First-principles data

[PBEsol] CdZnO2 [Pmn21], (100) surface, 5.1 Å film: calculated min. direct gap = 1.022 eV
[PBE] La₄MgOS₆ [P6₃mc], neutral Mg-on-La antisite (10-fold site), 24-atom simulation cell: max. displacement of host atoms = 0.311 Å
[AM05] TiTaSi₄ [Amm2], (0 1 0) facet, 5.3 Å thick film: work function φ = 4.36 eV
[optB86b-vdW] L11 PtCu [R-3m], (11-20) surface, 8.2 Å film (remark: doubtful: it includes the strain energy of another functional's geometry): surface energy γ = 2.31 J m-2
[PBE] ZrTaSnSe₅S, nanosheet: mean NN distance = 2.621 Å, geometric thickness (center to center of the outermost atoms) = 3.269 Å, cell length a = 3.688 Å, b-axis lattice constant = 19.96 Å, mean separation ⟨d⟩ between sulfur and its 3 closest neighbors = 2.578 Å, mean separation ⟨d⟩ between selenium and its 3 closest neighbors = 2.701 Å
[PBEsol] ordered W₀.₅Mo₁.₅N [Imm2], (1 0 0) facet, 4.2 Å thick film: mean NN distance = 2.080 Å, z_max − z_min of the slab's atomic positions = 2.495 Å, shortest interatomic contact = 2.056 Å
[PBEsol] Ag₂CuSn [P2₁/m], (0 1 0) facet, 4.5 Å thick film: surface energy γ = 0.86 J m-2
[PBEsol] SnGeSi4 [Imm2]: formation energy per atom = 0.06 eV per atom
[r2SCAN] Rb [Im-3m], Cs substituting for Rb, 1 in 32: density of electronic states g(E) within roughly 0.4 eV on either side of the Fermi level = 0.855 states/eV per atom
[PBE] Li2TaNbO6 [R3], neutral Li vacancy (site 1 of 2), 40-atom cell: net spin magnetization integrated over the cell = 1 μB, maximum local spin moment = 0.102 μB
[PBEsol] Na₂Li₄InSb [R3̄m], (101̄0) facet, 4.2 Å thick film: surface energy γ = 0.55 J m-2
[r2SCAN] rock-salt PbSe [Fm-3m], (001) surface, 9.3 Å film: surface energy γ = 0.28 J m-2
[rSCAN] Mg₄P₂Se [P4/mmm], neutral interstitial Se, 28-atom simulation cell: density of electronic states g(E) within roughly 0.4 eV on either side of the Fermi level = 0.326 states/eV per atom
[rVV10] Mo₄SSe₄Te₃ [Pm], P replacing Te (site 3 of 3), 1/6 substitution: calculated width of the largest electronic gap close to EF = 0.296 eV, calculated HOMO-LUMO gap = 0.000 eV
[PBEsol] Ni2PAs [C2/m], neutral Ni vacancy (next to 2 As, 2 Ni and 4 P), 32-atom cell: mean radial displacement of the defect's first coordination shell (positive outward) = -0.060 Å, max. displacement of host atoms = 0.265 Å
[PBEsol] CuAlSi₂O₆ [C2/c], Hg replacing Al, 1/4 substitution (remark: doubtful: the moment doesn't fit the electron count, so bands are partly filled on this k-mesh): net spin magnetization integrated over the cell = 0.875 μB, maximum local spin moment = 0.332 μB
[LDA] MgCr₂Se₄ [Fd3̄m]: maximum local spin moment = 3.306 μB
[HSE06@PBE] cubic K₃Sb, (1 1 0) facet, 8.9 Å thick film: calculated min. direct gap = 0.734 eV; vs experimental value: K3Sb (cubic, Fm-3m): band gap 1.4 eV (p-type)
[optB88-vdW] Cu₃AgO₂ [R3̄m]: harmonic average of the effective mass of holes over crystal directions = 0.614 m_e, maximum phonon frequency at Γ (simulation cell) = 607.6 cm⁻¹
[PBE] Mg₈ZnCdO₁₀ [C2/m]: mean atomic volume = 10.1 Å3/atom
[PBE0@PBE] SnF2 [P41212], (001) surface, 10.7 Å film: calculated electronic band gap = 5.09 eV
[PBE+D3] GaAlO3 [R32], neutral Ga-on-Al antisite, 40-atom cell, from the pure elements (remark: doubtful: it includes the strain energy of another functional's geometry): energy of formation = 3.01 eV
[AM05] Hf2Zr2C3N [R-3m], neutral C vacancy (next to 3 Hf and 3 Zr), 32-atom cell: density of electronic states g(E) within roughly 0.4 eV on either side of the Fermi level = 0.212 states/eV per atom
[PBE] Co₂NiCu [Pmm2], Pt replacing Cu, Pt doping level: 12.5%: density of electronic states g(E) within roughly 0.4 eV on either side of the Fermi level = 1.106 states/eV per atom, spin polarization around the Fermi energy = -67.35 %, net spin magnetization integrated over the cell = 30.95 μB, maximum local spin moment = 1.648 μB
[WC] body-centered cubic Au, (1 1 0) facet, 6.9 Å thick film (remark: doubtful: it includes the strain energy of another functional's geometry): surface energy γ = 1.01 J m-2; vs experimental value: Au (fcc, Fm-3m): mean surface energy 1.4 J/m² (solid surface tension)
[LDA] bcc Fe [Im3̄m], (1 1 0) facet, 22.0 Å thick film: density of electronic states g(E) within roughly 0.2 eV on either side of the Fermi level = 1.111 states/eV per atom, spin polarization around the Fermi energy = 29.62 %, maximum local spin moment = 2.434 μB
[PBE] InGa5P6 [P3m1]: formation energy per atom = -0.36 eV per atom
[PW91] Heusler VCo₂Sn, Ta replacing vanadium, 1/8 substitution: net spin magnetization integrated over the cell = 23.99 μB, maximum local spin moment = 1.117 μB
[PET-OMat-S (machine-learned potential)] MnP-type MoAs [Pnma], (0 0 1) facet, 9.6 Å thick film: surface energy γ = 1.71 J m-2
[WC] InAlO₃ [C2/m], (1 0 0) facet, 6.3 Å thick film: electron affinity (EA) = 4.27 eV
[PBE] Pt₂Ni₃, (100)-cut slab, film thickness ~8 Å, {211}-oriented with respect to the parent cubic axes, Pd in place of the outermost Pt: mean NN distance = 2.545 Å, geometric thickness (center to center of the outermost atoms) = 6.509 Å, shortest interatomic distance between a substituted site and the remainder of the film = 2.568 Å
[rev-vdW-DF2] Si₂CGe [P3m1]: density of electronic states g(E) within roughly 0.4 eV on either side of the Fermi level = 0.187 states/eV per atom